We ran r2SCAN+U on Cu3CoF8 (space group P1) and found that its elastic constant (C44) is 13.0 GPa, its elastic constant (C55) is 11.2 GPa, its elastic constant (C66) is 13.7 GPa, its elastic constant (C14) is 8.7 GPa, its elastic constant (C15) is 1.3 GPa and its elastic constant (C16) is -18.0 GPa.
When C26H20N2O2S4 (space group P-1) is calculated with r2SCAN+rVV10, the elastic constant (C44) is 2.3 GPa, the elastic constant (C55) is 6.3 GPa, the elastic constant (C66) is 7.1 GPa, the elastic constant (C14) is -0.9 GPa, the elastic constant (C15) is 1.3 GPa and the elastic constant (C16) is -7.8 GPa.